Simulation summary

HSE06 predicts that a nitrogen dopant on an oxygen site complexed with a tantalum dopant on a hafnium site (NO–TaHf) in monoclinic hafnium oxide (minimum-energy configuration at every charge state) (remark: the supercell may bias an open shell's anisotropy; not checked against measurements) has a change in formation energy at a hydrostatic volume change of -1.5% (charge -1, Fermi level at the valence band top) of 18 meV, a change in formation energy at a hydrostatic volume change of +1.5% (charge -1, Fermi level at the valence band top) of 5 meV, a change in formation energy at -2% biaxial strain in the (001) plane (charge -1, Fermi level at the valence band top) of 89 meV, a change in formation energy at +2% biaxial strain in the (001) plane (charge -1, Fermi level at the valence band top) of -41 meV, a change in formation energy at -1% strain under uniaxial stress along [100] (charge -1, Fermi level at the valence band top) of 51 meV and a change in formation energy at +1% strain under uniaxial stress along [100] (charge -1, Fermi level at the valence band top) of -48 meV.

HSE06 predicts that a magnesium dopant on a silicon site complexed with a nitrogen dopant on a carbon site (MgSi–NC) in 4H-silicon carbide [P6_3mc] (minimum-energy configuration at every charge state) (remark: not checked against measurements) has a change in formation energy at a hydrostatic volume change of -1.5% (charge -1, Fermi level at the valence band top) of 95 meV, a change in formation energy at a hydrostatic volume change of +1.5% (charge -1, Fermi level at the valence band top) of -97 meV, a change in formation energy at -2% biaxial strain in the (001) plane (charge -1, Fermi level at the valence band top) of 184 meV, a change in formation energy at +2% biaxial strain in the (001) plane (charge -1, Fermi level at the valence band top) of -388 meV, a change in formation energy at -1% strain under uniaxial stress along [100] in the most favourable orientation (charge -1, Fermi level at the valence band top) of -27 meV and a change in formation energy at +1% strain under uniaxial stress along [100] in the most favourable orientation (charge -1, Fermi level at the valence band top) of -101 meV.

HSE06 predicts that a calcium dopant on an aluminum site complexed with the hydrogen interstitial (Ca_Al–H_i) in sapphire (alumina) (minimum-energy configuration at every charge state) (remark: the supercell may bias an open shell's anisotropy; not checked against measurements) has a change in formation energy at a hydrostatic volume change of -1.5% (charge +2, Fermi level at the valence band top) of 409 meV, a change in formation energy at a hydrostatic volume change of +1.5% (charge +2, Fermi level at the valence band top) of -407 meV, a change in formation energy at -2% biaxial strain in the (001) plane (charge +2, Fermi level at the valence band top) of 869 meV, a change in formation energy at +2% biaxial strain in the (001) plane (charge +2, Fermi level at the valence band top) of -484 meV, a change in formation energy at -1% strain under uniaxial stress along [100] in the most favourable orientation (charge +2, Fermi level at the valence band top) of 92 meV and a change in formation energy at +1% strain under uniaxial stress along [100] in the most favourable orientation (charge +2, Fermi level at the valence band top) of -120 meV.

HSE06 gives a carbon dopant on an oxygen site complexed with a carbon dopant on a silicon site (CO–CSi) in low quartz (silica) (minimum-energy configuration at every charge state) (remark: not checked against measurements) a change in formation energy at a hydrostatic volume change of -1.5% (charge +2, Fermi level at the valence band top) of -102 meV, a change in formation energy at a hydrostatic volume change of +1.5% (charge +2, Fermi level at the valence band top) of 119 meV, a change in formation energy at -2% biaxial strain in the (001) plane (charge +2, Fermi level at the valence band top) of -426 meV, a change in formation energy at +2% biaxial strain in the (001) plane (charge +2, Fermi level at the valence band top) of 517 meV, a change in formation energy at -1% strain under uniaxial stress along [100] in the most favourable orientation (charge +2, Fermi level at the valence band top) of -177 meV and a change in formation energy at +1% strain under uniaxial stress along [100] in the most favourable orientation (charge +2, Fermi level at the valence band top) of 78 meV.